{"formula": "Ni₅Pt₂Ga₂", "sg": "C2/m", "xc": "r2SCAN", "Fermi-level DOS projected onto Ni 3d orbitals (per eV per Ni atom)": 1.14, "Fermi-level DOS projected onto Pt 5d orbitals (per eV per Pt atom)": 0.48, "Fermi-level DOS projected onto Ga 4s orbitals (per eV per Ga atom)": 0.061, "Fermi-level DOS projected onto Ga 4p orbitals (per eV per Ga atom)": 0.19}
{"formula": "YZnSn", "sg": "P63/mmc", "xc": "r2SCAN", "color coordinate L*": 78, "color coordinate a*": 4, "colour coordinate b*": 1, "chroma (C*ab)": 4}
{"formula": "Mg2Ni3Sn3", "sg": "P63/mcm", "xc": "r2SCAN", "average Bader volume per Mg atom [Å3]": 5.7, "average Bader volume per Ni atom [Å3]": 18.5, "average Bader volume per Sn atom [Å3]": 24.0}
{"formula": "CaPd₃Cu₂", "sg": "P6/mmm", "xc": "r2SCAN", "unscreened intraband plasma energy [eV]": 4.50, "smallest principal Drude plasma energy ħω_p [eV]": 4.27, "lowest plasmon energy ħω_pl [eV]": 7.88, "−ε1/ε2 at 633 nm": 0.37, "opaque-surface solar absorptance α_sol [%]": 38, "light transmittance τv of a 10 nm layer [%]": 25}
{"formula": "Y2Co2GeC", "sg": "Immm", "xc": "r2SCAN", "(ρλ)_max (worst transport axis) [×10⁻¹⁶ Ω m²]": 90.1}
{"formula": "TbWB₄", "sg": "Pbam", "xc": "r2SCAN", "modulus of rigidity (G) [GPa]": 208, "elastic modulus [GPa]": 479, "Poisson's coefficient ν": 0.15, "density ρ [g/cm^3]": 10, "K [GPa]": 230, "elastic anisotropy (universal index)": 0.04}
{"formula": "orthorhombic perovskite barium plutonate", "xc": "r2SCAN", "electron effective mass m* [mₑ]": 4.70}
{"formula": "SrPd₃Bi₃", "sg": "P6₃/m", "xc": "r2SCAN+rVV10", "(ρλ)_max (worst transport axis) [×10⁻¹⁶ Ω m²]": 30.6}
{"formula": "Ta₅FeRu₄", "sg": "P4/mmm", "xc": "r2SCAN", "C11 [GPa]": 411, "C12 [GPa]": 164, "C13 [GPa]": 186, "C33 [GPa]": 357, "C44 [GPa]": 80.1, "C66 [GPa]": 83.0}
{"formula": "ThPSe", "sg": "P4/nmm", "xc": "r2SCAN", "color coordinate L*": 57, "color coordinate a*": 0.00, "colour coordinate b*": -9, "chroma (C*ab)": 9}
{"formula": "Hf₂MnPd₉", "sg": "P4/mmm", "xc": "r2SCAN", "remark": "metallic, and in good metals electrons carry most of the heat", "Pugh's ductility index (B/G)": 2.29, "longitudinal speed of sound [km s⁻¹]": 4.81, "shear wave velocity [km s⁻¹]": 2.53, "average acoustic velocity [km s⁻¹]": 2.83, "θD [K]": 337, "glass limit of κ_lat [W m⁻¹ K⁻¹]": 0.88}
{"formula": "C₆H₁₆FeN₂O₆P₂", "sg": "P-1", "xc": "r2SCAN+rVV10", "E_hull [meV per atom]": 426, "E_coh [eV/atom]": 4.09, "density ρ [g/cm^3]": 1.81}